DFT results

compound	system	functional	remark	result
N occupying the oxygen site in amorphous 1:1:2 In-Ga-Zn oxide	O site with initial bond lengths O–Zn = 1.93, 2.01, 2.11 Å and O–In = 2.08 Å	HSE06 (relaxed in HSE06)	a learned potential made the glass; not checked against measurements, and a related check on crystals missed; one site in one model	(+/0) defect level below the bottom of the conduction band 0.77 eV; (0/-) defect level below the bottom of the conduction band 0.64 eV; (+/-) defect level above the top of the valence band 1.85 eV; (+/0) defect level above the top of the valence band 1.78 eV; (0/-) defect level above the top of the valence band 1.92 eV
Cl on O's site in amorphous In-Ga-Zn oxide (In:Ga:Zn = 2:3:1)	at an O site originally bonded to Ga at 1.84 Å, Ga at 1.87 Å, In at 2.07 Å	HSE06 (relaxed in HSE06)	a learned potential made the glass; not checked against measurements; one site in one model; the ion has left its site, so it's more like an interstitial near a neutral vacancy; includes a lasting rearrangement of the glass; the glass itself moved as HSE06 relaxed it	(+/-) defect level below the bottom of the conduction band -0.41 eV
O interstitial in amorphous In-Ga-Zn-O (In:Ga:Zn = 2:1:3)	at a site where it rests at charge 0 as a peroxide ion, with O bonded to Zn at 1.90 Å, Zn at 2.05 Å, and O bonded to Zn at 2.08 Å, Zn at 2.12 Å, In at 2.14 Å	r²SCAN	a learned potential made the glass; not checked against measurements, and a related check on crystals missed; a single hole may be bound too weakly; one site in one model	(0/-) defect level below the bottom of the conduction band 0.78 eV; (-/2-) defect level below the bottom of the conduction band 0.88 eV; (0/-) defect level above the top of the valence band 0.32 eV; (-/2-) defect level above the top of the valence band 0.22 eV
N occupying the oxygen site in amorphous 1:3:2 In-Ga-Zn oxide	mean of the values at the individual sites	DD-PBE0	a learned potential made the glass; not checked against measurements, and a related check on crystals missed	(+/-) defect level below the bottom of the conduction band 1.69 eV; (+/-) defect level above the top of the valence band 2.27 eV